First-principles data

crystal; symmetry; case; method; remark; result
wurtzite AlN; -; Os(Al) center, N↑ − N↓ equivalent to 1 μB at q = 0 and 2 μB at q = -1; DD-r²SCAN + one-dimensional multiphonon theory with HSE06 coupling; such values missed their lab check badly, and real capture can be far faster; direct multiphonon capture cross-section at 300 K (electron capture at charge 0) 6.4e-23 cm²
low quartz (SiO₂); -; B(Si)–Cuᵢ center, N↑ − N↓ equivalent to 1 μB at q = +1 and 0 μB at q = 0; HSE06 + one-dimensional multiphonon theory; "from an extrapolated curve; depends on where the coupling is taken; such values missed their lab check badly, and real capture can be far faster"; "direct multiphonon capture cross-section at 300 K (hole capture at charge 0) 3.2e-19 cm²; direct multiphonon capture cross-section at 150 K (hole capture at charge 0) 1.2e-19 cm²; direct multiphonon capture cross-section at 450 K (hole capture at charge 0) 9.2e-19 cm²; direct multiphonon capture coefficient at 300 K (hole capture at charge 0) 1.8e-12 cm³/s; activation energy of the capture cross-section near 300 K (hole capture at charge 0) 0.05 eV"
4H-SiC; -; As(Si)–V(Si) center, Si h site and Si k site, spin polarization 2 μB at q=+1, 3 μB at q=0, metastable atomic arrangement at q=+1; DD-r²SCAN + one-dimensional multiphonon theory with HSE06 coupling; "the same atoms are lower as another defect; may be a broken-symmetry spin state; the spin is unsure; such values missed their lab check badly, and real capture can be far faster"; direct multiphonon capture cross-section at 300 K (hole capture at charge 0) 1.2e-17 cm²
wurtzite GaN; P63mc; Si on Ga's site next to interstitial H, net spin 1 μB at charge +1 and 0 μB at charge 0; r²SCAN + one-dimensional multiphonon theory with HSE06 coupling; "one charge is never the lowest (negative U); the pair isn't bound at some charges; such values missed their lab check badly, and real capture can be far faster"; "direct multiphonon capture cross-section at 300 K (electron capture at charge +1) 1.8e-13 cm²; direct multiphonon capture cross-section at 300 K (hole capture at charge 0) 4.4e-15 cm²"
sinoite (Si₂N₂O); -; Ge(Si) center, N↑ − N↓ equivalent to 1 μB at q = -1 and 0 μB at q = -2; r²SCAN + one-dimensional multiphonon theory with HSE06 coupling; "one charge is never the lowest (negative U); it has rearranged away from the named sites; the same atoms are lower as another defect; one vibration describes it poorly; depends on where the coupling is taken; such values missed their lab check badly, and real capture can be far faster"; direct multiphonon capture cross-section at 300 K (electron capture at charge -1) 8.7e-22 cm²
wurtzite ZnO; P63mc; vanadium (V, which isn't a vacancy) on Zn's site, net spin 0 μB at charge +3 and 1 μB at charge +2; DD-r²SCAN + one-dimensional multiphonon theory with HSE06 coupling; "from an extrapolated curve; other routes probably dominate; depends on where the coupling is taken; such values missed their lab check badly, and real capture can be far faster"; direct multiphonon capture cross-section at 300 K (electron capture at charge +3) 2e-20 cm²
beta-Si3N4; P63/m; Si on N's site next to interstitial H, on the N site with 3 Si neighbours at a mean 1.74 Å, net spin 0 μB at charge +2 and 1 μB at charge +1, in a metastable form at charge +2; r²SCAN + one-dimensional multiphonon theory with HSE06 coupling; "one charge is never the lowest (negative U); the pair isn't bound at some charges; from an extrapolated curve; other routes probably dominate; depends on where the coupling is taken; such values missed their lab check badly, and real capture can be far faster"; direct multiphonon capture cross-section at 300 K (electron capture at charge +2) 5.1e-23 cm²
monoclinic ZrO2; P21/c; Ir on Zr's site, net spin 1 μB at charge -4 and 0 μB at charge -5; r²SCAN + one-dimensional multiphonon theory with HSE06 coupling; "it has rearranged away from the named sites; one charge is never the lowest (negative U); other routes probably dominate; the repulsion is overstated; such values missed their lab check badly, and real capture can be far faster"; direct multiphonon capture cross-section at 300 K (electron capture at charge -4) 2e-23 cm²
rhombohedral perovskite LaAlO₃; -; Fe(Al) center, N↑ − N↓ equivalent to 4 μB at q = +1 and 5 μB at q = 0; DD-r²SCAN + one-dimensional multiphonon theory with HSE06 coupling; "the carrier changes its orbital on the way; from an extrapolated curve; such values missed their lab check badly, and real capture can be far faster"; direct multiphonon capture cross-section at 300 K (hole capture at charge 0) 1.7e-15 cm²
sphalerite ZnTe; -; Cl(Te) center, N↑ − N↓ equivalent to 1 μB at q = 0 and 0 μB at q = -1; r²SCAN + one-dimensional multiphonon theory with HSE06 coupling; "one charge is never the lowest (negative U); one vibration describes it poorly; from an extrapolated curve; other routes probably dominate; such values missed their lab check badly, and real capture can be far faster"; direct multiphonon capture cross-section at 300 K (hole capture at charge -1) 7.3e-18 cm²
HfZrO4; Pc; Sb on Hf's site, net spin 0 μB at charge -3 and 1 μB at charge -4, in a metastable form at charge -4; HISS + one-dimensional multiphonon theory with HSE06 coupling; "one charge is never the lowest (negative U); the same atoms are lower as another defect; from an extrapolated curve; the repulsion is overstated; such values missed their lab check badly, and real capture can be far faster"; direct multiphonon capture cross-section at 300 K (electron capture at charge -3) 1.5e-24 cm²
A-type La₂O₃; -; N(O) center, net spin moment: 0 μB for charge +1, 1 μB for charge 0, metastable defect configuration for charge 0; HSE06 + one-dimensional multiphonon theory; "one charge is never the lowest (negative U); such values missed their lab check badly, and real capture can be far faster"; "direct multiphonon capture cross-section at 300 K (electron capture at charge +1) 2.2e-14 cm²; direct multiphonon capture cross-section at 150 K (electron capture at charge +1) 5.2e-14 cm²; direct multiphonon capture cross-section at 450 K (electron capture at charge +1) 1.3e-14 cm²; direct multiphonon capture coefficient at 300 K (electron capture at charge +1) 2.6e-07 cm³/s; activation energy of the capture cross-section near 300 K (electron capture at charge +1) -0.03 eV"
InGaZnO₄; P2/m; Li(Zn)–Sn(Ga) center, ordered cations, spin moment of 1 μB in the +1 charge state and 0 μB in the 0 charge state; HISS + one-dimensional multiphonon theory with HSE06 coupling; "other routes probably dominate; such values missed their lab check badly, and real capture can be far faster"; direct multiphonon capture cross-section at 300 K (electron capture at charge +1) 6.6e-24 cm²
c-In₂O₃; -; Ru(In) center, at the In site with 6 O neighbors (average distance 2.18 Å), spin moment 2 μB in the +1 charge state and 1 μB in the 0 charge state; r²SCAN + one-dimensional multiphonon theory with HSE06 coupling; "a real capture probably passes through an excited state; one charge would lose its carrier to a band; other routes probably dominate; such values missed their lab check badly, and real capture can be far faster"; direct multiphonon capture cross-section at 300 K (electron capture at charge +1) 3.2e-22 cm²
anatase TiO2; I41/amd; vacancy of Ti, net spin 1 μB at charge -3 and 0 μB at charge -4; HSE06 + one-dimensional multiphonon theory; "one charge is never the lowest (negative U); such values missed their lab check badly, and real capture can be far faster"; "direct multiphonon capture cross-section at 300 K (electron capture at charge -3) 1.6e-20 cm²; direct multiphonon capture cross-section at 150 K (electron capture at charge -3) 2.6e-21 cm²; direct multiphonon capture cross-section at 450 K (electron capture at charge -3) 4.6e-20 cm²; direct multiphonon capture coefficient at 300 K (electron capture at charge -3) 2e-13 cm³/s; activation energy of the capture cross-section near 300 K (electron capture at charge -3) 0.07 eV"
zinc-blende GaAs; -; Nᵢ center, N↑ − N↓ equivalent to 1 μB at q = 0 and 0 μB at q = -1; HSE06 + one-dimensional multiphonon theory; such values missed their lab check badly, and real capture can be far faster; "direct multiphonon capture cross-section at 300 K (electron capture at charge 0) 2.6e-15 cm²; direct multiphonon capture cross-section at 150 K (electron capture at charge 0) 5e-15 cm²; direct multiphonon capture cross-section at 450 K (electron capture at charge 0) 1.8e-15 cm²; direct multiphonon capture coefficient at 300 K (electron capture at charge 0) 1.2e-07 cm³/s; activation energy of the capture cross-section near 300 K (electron capture at charge 0) -0.02 eV"
β-Ga₂O₃; -; Re(Ga) center, at the Ga site with 6 O neighbors (average distance 2.00 Å), spin moment 2 μB in the +2 charge state and 3 μB in the +1 charge state; HSE06 + one-dimensional multiphonon theory; "the carrier changes its orbital on the way; other routes probably dominate; such values missed their lab check badly, and real capture can be far faster"; "direct multiphonon capture cross-section at 300 K (electron capture at charge +2) 1e-19 cm²; direct multiphonon capture cross-section at 150 K (electron capture at charge +2) 4.7e-20 cm²; direct multiphonon capture cross-section at 450 K (electron capture at charge +2) 3.5e-19 cm²; direct multiphonon capture coefficient at 300 K (electron capture at charge +2) 2.3e-12 cm³/s; activation energy of the capture cross-section near 300 K (electron capture at charge +2) 0.06 eV"
rutile GeO2; P42/mnm; W on Ge's site, net spin 0 μB at charge +2 and 1 μB at charge +1; r²SCAN + one-dimensional multiphonon theory with HSE06 coupling; "other routes probably dominate; such values missed their lab check badly, and real capture can be far faster"; "direct multiphonon capture cross-section at 300 K (electron capture at charge +2) 4.7e-17 cm²; direct multiphonon capture cross-section at 300 K (hole capture at charge +1) 1.3e-24 cm²"
antiferrodistortive SrTiO₃; -; Os(Ti) center, N↑ − N↓ equivalent to 1 μB at q = +3 and 2 μB at q = +2; r²SCAN + one-dimensional multiphonon theory with HSE06 coupling; "the carrier changes its orbital on the way; depends on the cell's size; may include a distortion of the host itself; from an extrapolated curve; other routes probably dominate; such values missed their lab check badly, and real capture can be far faster"; direct multiphonon capture cross-section at 300 K (electron capture at charge +3) 7.5e-18 cm²
monoclinic HfO₂; -; Sr(Hf)–V(O) center, at the O site with 3 Hf neighbors (average distance 2.08 Å), spin moment 1 μB in the +1 charge state and 0 μB in the 0 charge state; r²SCAN + one-dimensional multiphonon theory with HSE06 coupling; "one charge is never the lowest (negative U); one charge would lose its carrier to a band; the host also self-traps holes; from an extrapolated curve; such values missed their lab check badly, and real capture can be far faster"; direct multiphonon capture cross-section at 300 K (hole capture at charge 0) 6.4e-18 cm²
Si-I; -; Bi(Si)–Bi(Si) center, N↑ − N↓ equivalent to 1 μB at q = +1 and 0 μB at q = 0; DD-r²SCAN + one-dimensional multiphonon theory with HSE06 coupling; "one charge is never the lowest (negative U); it has rearranged away from the named sites; the pair isn't bound at some charges; one vibration describes it poorly; from an extrapolated curve; near or past the s-wave limit, so it only shows fast capture; such values missed their lab check badly, and real capture can be far faster"; direct multiphonon capture cross-section at 300 K (electron capture at charge +1) 4.2e-12 cm²
cubic Y2O3; Ia-3; Mn on Y's site, on the Y site with 6 O neighbours at a mean 2.28 Å, net spin 3 μB at charge +1 and 4 μB at charge 0; DD-r²SCAN + one-dimensional multiphonon theory with HSE06 coupling; "the carrier changes its orbital on the way; the host also self-traps holes; such values missed their lab check badly, and real capture can be far faster"; direct multiphonon capture cross-section at 300 K (hole capture at charge 0) 4.4e-18 cm²
MgO; Fm-3m; Na on Mg's site, net spin 1 μB at charge 0 and 0 μB at charge -1; HSE06 + one-dimensional multiphonon theory; "from an extrapolated curve; near or past the s-wave limit, so it only shows fast capture; such values missed their lab check badly, and real capture can be far faster"; "direct multiphonon capture cross-section at 300 K (hole capture at charge -1) 3.3e-14 cm²; direct multiphonon capture cross-section at 150 K (hole capture at charge -1) 4.5e-14 cm²; direct multiphonon capture cross-section at 450 K (hole capture at charge -1) 3.6e-14 cm²; direct multiphonon capture coefficient at 300 K (hole capture at charge -1) 2.6e-07 cm³/s; activation energy of the capture cross-section near 300 K (hole capture at charge -1) 0.00 eV"
zinc-blende GaP; -; Zr(Ga) center, N↑ − N↓ equivalent to 1 μB at q = 0 and 2 μB at q = -1; HISS + one-dimensional multiphonon theory with HSE06 coupling; "other routes probably dominate; such values missed their lab check badly, and real capture can be far faster"; direct multiphonon capture cross-section at 300 K (electron capture at charge 0) 8.3e-17 cm²